We ran r2SCAN on the neutral In_Sb defect (next to 3 Ga and 1 In) in Ga7InP6Sb2 in No. 6 (32-site supercell) and found that its average outward relaxation of the first-neighbor shell around the defect is 0.011 Å and its displacement d_max of the most displaced host atom is 0.105 Å.